{"compound": "rutile GeO2", "space_group": "P42/mnm", "system": "F on O's site next to a vacancy of Ge, charge -2, spin 1/2, about Cs symmetry, nucleus: Ge with 6 O at 1.75 to 1.98 Å, 4.32 Å from the atom with the most spin", "method": "HSE06", "quadrupole coupling eQVzz/h of ⁷³Ge [MHz]": 25.2, "field-gradient asymmetry η": 0.73, "net spin on the atom (in its Voronoi cell) [electrons]": -0.001}